DFT results

With DFT-r2SCAN, we obtain for the Li2NiOsIr4(201) surface [No. 25] (nonmagnetic calculation) a surface energy of 2.4 J/m^2. With r²SCAN+rVV10, we obtain for Pt2SnS6 [No. 164] a shear modulus of 29 GPa and a Young modulus of 72 GPa. Calculations on Tc2CuIn8 [P4/mmm] with DFT-PBEsol yield a net magnetic moment μ of 0.0 μB per atom. With DFT-r2SCAN, we obtain for In2SeS [R3m] a bulk elastic modulus of 21 GPa. Calculations on copper(II) sulfide [No. 216] with DFT-r2SCAN yield a transparency bandwidth above the lowest plasmon energy of 0.09 eV, a photon-energy span of the hyperbolic band of 0.00 eV, a C* (CIE L*C*h) of 66, a L* of 90, an a* (CIE 1976 L*a*b*) of -5 and a b* (yellowness/blueness) of 66. Calculations on PtAg3 [Pm-3m] (compare: mixture) with LDA against the same mixture relaxed again yield a LDA energy relative to the mixture of competing phases of 42 meV/atom. With DFT-r2SCAN, we obtain for gamma-bismuth triborate a shear modulus of 68 GPa and a Young modulus of 155 GPa. Calculations on CaGaB3O7 [No. 67] with DFT-r2SCAN yield a calculated min. direct gap of 5.68 eV. With DFT-r2SCAN, we obtain for the Li3AgNb4O12(110) surface [No. 204] a surface energy of 1.0 J/m^2. Calculations on LiVCl6 [R-3] with r²SCAN+rVV10 yield a ΔE_f of -1.4 eV/atom. With r²SCAN+rVV10, we obtain for MgAl2SiP4 [No. 82] a net magnetic moment μ of 0.0 μB per atom. With DFT-r2SCAN, we obtain for Sr2Ti2O5 [No. 131] a ΔE_f of -3.2 eV/atom.